According to r2SCAN+rVV10, Ti2PdN (space group R3m, #160) has a density of states within about 0.2 eV of the Fermi level of 0.778 states/eV per atom and a mean Fermi velocity of 2.360 10⁵ m/s. At the HSE12s level, Zr4PtGa (space group I422, #97) shows a density of states within about 0.2 eV of the Fermi level of 0.839 states/eV per atom. At the TM level, TaB4 (space group P6_3/mmc, #194) shows a density of states within about 0.2 eV of the Fermi level of 0.239 states/eV per atom. According to r2SCAN+D3(BJ), NaRhF6 (space group R-3, #148) (-2.4% biaxial strain in the (0001) plane, other dimensions held) has a density of states within about 0.2 eV of the Fermi level of 0.669 states/eV per atom, a spin polarisation near the Fermi level of -100 %, a largest spin moment on one atom of 1.093 μB, an energy relative to the unstrained cell of 2.073 meV/atom and a mean in-plane stress, positive in tension of -1.239 GPa. According to DFT-HSE06, ScIrGa2 (space group Cmcm, #63) has a density of states within about 0.2 eV of the Fermi level of 0.457 states/eV per atom, a shear modulus (Hill average) of 39.49 GPa, a Young's modulus (Hill average) of 107.2 GPa, a Poisson's ratio (Hill average) of 0.358, a longitudinal speed of sound in a polycrystal of 4.384 km/s and a transverse speed of sound in a polycrystal of 2.063 km/s. At the HISS level, Cd2SnPbAs4 (space group I-42m, #121) shows a density of states within about 0.2 eV of the Fermi level of 0.016 states/eV per atom. According to optB88-vdW, Sc4Sb3Se (space group Pm-3m, #221) (on the lattice of Sc4As3Se) has a density of states within about 0.2 eV of the Fermi level of 0.263 states/eV per atom. According to DFT (LDA), Ta2Cu (space group Fmmm) has a density of states within about 0.2 eV of the Fermi level of 0.680 states/eV per atom and a mean Fermi velocity of 4.902 10⁵ m/s. At the DFT-PBEsol level, VPd (space group Pmma) shows a density of states within about 0.2 eV of the Fermi level of 1.220 states/eV per atom and a mean Fermi velocity of 2.742 10⁵ m/s. According to r2SCAN+SOC, YCo2SiP (space group I4mm, #107) has a density of states within about 0.2 eV of the Fermi level of 0.420 states/eV per atom, a largest spin moment on one atom of 0.709 μB and a largest orbital moment on one atom, in size of 0.022 μB. According to DFT-r2SCAN, GaAl4N2As3 (space group R3m, #160) (+1.5% biaxial strain in the (0001) plane) has a density of states within about 0.2 eV of the Fermi level of 0.035 states/eV per atom, an energy relative to the unstrained cell of 4.708 meV/atom and a mean in-plane stress, positive in tension of 2.825 GPa. According to DFT-PBEsol, TaAl5 (space group P4/mmm, #123) has a density of states within about 0.2 eV of the Fermi level of 0.572 states/eV per atom, a Drude plasma energy (mean over directions) of 7.080 eV, a Drude plasma energy (in the basal plane) of 7.387 eV, a Drude plasma energy (along c) of 6.422 eV, a resistivity times mean free path, ρλ (mean over directions) of 8.219 10⁻¹⁶ Ω m² and a resistivity times mean free path, ρλ (in the basal plane) of 7.847 10⁻¹⁶ Ω m².